r2SCAN+rVV10 run on free-standing (010) slab of antipolar orthorhombic (Pbca) Hf0.5Zr0.5O2 with 2 cation layers, Miller indices referred to a 10.0 × 5.2 × 5.1 Å cell, alternating Hf and Zr planes, clean surface (remark: not checked against measurements; the film left that phase as it relaxed, and what it became depends on the search) finished: interplanar spacing of cation planes 1 and 2, indexed from the surface with the higher vacuum energy level = 2.317 Å
HISS run on H-decorated Sn_In defect in the near-interface region of a-Al2O3 on bixbyite In2O3(001), 6.6 Å deep in bixbyite-phase In2O3, relative to interface 1 (remark: one site in one model; not checked against measurements) finished: defect passivation energy for atom exchange with H2 molecules at a mid-gap Fermi level in bixbyite-type In2O3 (negative when exothermic) = -1.20 eV